When F trapped at a vacancy of B in NbB2 (P6/mmm) is calculated with RPBE on rescaled r²SCAN geometries (remark: not checked against measurements; the real crystal is probably full of vacancies, unlike this ideal one), the log10 of the vacancy-to-host-atom ratio at which half of the fluorine is trapped at 100 °C is -30.8, the log10 of the vacancy-to-host-atom ratio at which half of the fluorine is trapped at 400 °C is -17.5 and the log10 of the vacancy-to-host-atom ratio at which half of the fluorine is trapped at 800 °C is -11.3.